Relaxed structures from a DFT study of Tc on C's site in C (Fd-3m)

They can include metastable forms, forms that only their symmetry keeps from distorting, and reference structures, such as a clean host or a free molecule. Many lattices were held, and may come from another functional. Learned potentials proposed many of the starting structures, and made any amorphous part.

A supercell with the defect (215 C and 1 Tc atoms, charge -1), relaxed in r2SCAN:
216
Lattice="0 0 10.6793 0 -10.6793 0 10.6793 0 0" pbc="T T T"
C 4.169 -6.839 0.281
C 2.062 -4.732 0.284
C 0.441 -10.238 0.444
C 4.007 -10.238 0.443
C 7.573 -10.243 0.445
C 2.228 -8.463 0.447
C 5.822 -8.492 0.444
C 9.341 -8.459 0.444
C 0.437 -6.672 0.447
C 7.568 -6.677 0.443
C 5.793 -4.898 0.447
C 9.341 -4.893 0.443
C 0.408 -3.078 0.445
C 4.003 -3.107 0.447
C 7.568 -3.111 0.444
C 2.223 -1.332 0.443
C 5.789 -1.332 0.444
C 9.336 -1.327 0.445
C 6.694 -9.364 1.331
C 10.216 -9.363 1.338
C 3.115 -9.348 1.335
C 4.942 -7.611 1.311
C 8.455 -7.567 1.335
Tc 3.117 -5.787 1.333
C 6.678 -5.785 1.335
C 10.231 -5.785 1.335
C 1.288 -3.958 1.312
C 8.454 -4.003 1.335
C 3.115 -2.221 1.335
C 6.693 -2.206 1.338
C 10.215 -2.206 1.331
C 1.333 -0.445 1.335
C 4.897 -0.445 1.335
C 8.454 -0.445 1.335
C 1.289 -7.61 1.358
C 4.94 -3.959 1.357
C 2.223 -10.238 2.227
C 5.789 -10.238 2.225
C 9.336 -10.243 2.225
C 0.408 -8.492 2.225
C 4.003 -8.463 2.222
C 7.568 -8.459 2.225
C 5.793 -6.673 2.222
C 9.341 -6.677 2.227
C 0.437 -4.897 2.223
C 7.568 -4.893 2.227
C 2.227 -3.107 2.223
C 5.822 -3.078 2.225
C 9.341 -3.11 2.225
C 0.441 -1.332 2.225
C 4.007 -1.332 2.227
C 7.573 -1.327 2.225
C 2.062 -6.836 2.387
C 4.166 -4.732 2.387
C 1.327 -9.36 3.123
C 4.894 -9.347 3.114
C 8.452 -9.348 3.117
C 6.677 -7.564 3.114
C 10.219 -7.573 3.123
C 8.454 -5.785 3.117
C 6.69 -3.997 3.123
C 10.232 -4.005 3.114
C 1.335 -2.222 3.114
C 4.903 -2.209 3.123
C 8.457 -2.222 3.117
C 3.115 -0.445 3.117
C 6.678 -0.443 3.117
C 10.231 -0.447 3.117
C 3.092 -7.61 3.161
C 1.288 -5.808 3.161
C 4.94 -5.762 3.161
C 3.137 -3.958 3.161
C 0.441 -10.241 4.009
C 4.005 -10.238 4.009
C 7.564 -10.234 4.006
C 2.225 -8.492 4.041
C 5.783 -8.453 4.003
C 9.338 -8.459 4.009
C 0.408 -6.675 4.042
C 4.003 -6.672 4.013
C 7.568 -6.675 4.009
C 2.227 -4.897 4.013
C 5.822 -4.894 4.041
C 9.341 -4.894 4.009
C 0.446 -3.116 4.003
C 4.005 -3.078 4.042
C 7.571 -3.111 4.009
C 2.225 -1.332 4.009
C 5.789 -1.328 4.009
C 9.345 -1.336 4.006
C 3.111 -9.363 4.914
C 6.674 -9.344 4.894
C 10.232 -9.347 4.897
C 1.327 -7.573 4.91
C 4.894 -7.564 4.897
C 8.452 -7.567 4.898
C 3.115 -5.785 4.898
C 6.693 -5.781 4.913
C 10.215 -5.788 4.914
C 1.335 -4.005 4.897
C 4.903 -3.996 4.91
C 8.457 -4.002 4.898
C 3.118 -2.206 4.914
C 6.677 -2.222 4.897
C 10.235 -2.225 4.894
C 1.333 -0.447 4.898
C 4.897 -0.443 4.898
C 8.454 -0.445 4.896
C 2.225 -10.243 5.793
C 5.786 -10.234 5.784
C 9.344 -10.236 5.785
C 0.441 -8.459 5.791
C 4.005 -8.459 5.788
C 7.564 -8.456 5.784
C 2.223 -6.677 5.788
C 5.789 -6.675 5.788
C 9.336 -6.675 5.793
C 0.441 -4.894 5.788
C 4.007 -4.893 5.788
C 7.573 -4.895 5.793
C 2.225 -3.11 5.788
C 5.789 -3.111 5.791
C 9.345 -3.114 5.784
C 0.444 -1.336 5.784
C 4.005 -1.327 5.793
C 7.566 -1.334 5.785
C 1.333 -9.348 6.677
C 4.897 -9.348 6.672
C 8.454 -9.345 6.675
C 3.115 -7.567 6.675
C 6.678 -7.567 6.672
C 10.231 -7.567 6.677
C 1.333 -5.785 6.675
C 4.897 -5.785 6.675
C 8.455 -5.785 6.675
C 3.115 -4.003 6.675
C 6.678 -4.002 6.677
C 10.231 -4.002 6.672
C 1.333 -2.222 6.672
C 4.897 -2.222 6.677
C 8.454 -2.224 6.675
C 3.115 -0.445 6.675
C 6.675 -0.445 6.675
C 10.233 -0.445 6.675
C 0.444 -10.234 7.565
C 4.005 -10.243 7.556
C 7.566 -10.236 7.563
C 2.225 -8.459 7.561
C 5.789 -8.459 7.557
C 9.345 -8.456 7.565
C 0.441 -6.675 7.561
C 4.007 -6.677 7.561
C 7.573 -6.675 7.556
C 2.223 -4.893 7.561
C 5.789 -4.894 7.561
C 9.336 -4.895 7.556
C 0.441 -3.111 7.558
C 4.005 -3.111 7.561
C 7.564 -3.114 7.565
C 2.225 -1.327 7.556
C 5.786 -1.336 7.565
C 9.344 -1.334 7.563
C 3.119 -9.364 8.435
C 4.903 -7.573 8.438
C 6.694 -5.788 8.435
C 10.216 -5.781 8.436
C 1.327 -3.997 8.439
C 3.111 -2.206 8.436
C 6.677 -9.347 8.452
C 10.235 -9.344 8.455
C 1.335 -7.564 8.452
C 8.457 -7.567 8.451
C 3.115 -5.785 8.451
C 4.894 -4.005 8.452
C 8.452 -4.002 8.451
C 6.674 -2.225 8.455
C 10.232 -2.222 8.452
C 1.333 -0.443 8.451
C 4.897 -0.447 8.451
C 8.454 -0.445 8.454
C 2.225 -10.238 9.34
C 5.789 -10.242 9.34
C 9.345 -10.234 9.343
C 0.447 -8.453 9.346
C 4.006 -8.492 9.307
C 7.572 -8.459 9.34
C 2.228 -6.673 9.336
C 5.822 -6.675 9.307
C 9.341 -6.675 9.34
C 0.408 -4.894 9.307
C 4.003 -4.898 9.336
C 7.568 -4.894 9.34
C 2.225 -3.078 9.307
C 5.783 -3.116 9.346
C 9.338 -3.111 9.34
C 0.441 -1.328 9.34
C 4.005 -1.332 9.34
C 7.564 -1.336 9.343
C 4.903 -9.36 10.226
C 1.335 -9.347 10.235
C 8.457 -9.348 10.232
C 3.139 -7.611 10.187
C 6.691 -7.573 10.226
C 10.232 -7.564 10.235
C 1.289 -5.762 10.189
C 4.942 -5.809 10.187
C 8.455 -5.785 10.232
C 3.092 -3.959 10.189
C 6.677 -4.005 10.235
C 10.219 -3.996 10.226
C 1.327 -2.209 10.226
C 4.894 -2.223 10.235
C 8.452 -2.222 10.232
C 3.115 -0.445 10.232
C 6.678 -0.447 10.232
C 10.231 -0.443 10.232
